## amorphous N40Si39H21 at 2.855 g/cm³
r²SCAN results
remark: a learned potential made the glass
static relative permittivity: 9.66